Calculations on Mo₆C₅ (space group C2/m) with PET-OMAD-S (machine-learned potential) yield a K0 of 313 GPa.
Calculations on a thin (110)-oriented layer of zinc sulphide (ZnS) (≈10-Å-thick layer) with DFT-PBEsol yield an electron affinity (EA) of 3.61 eV.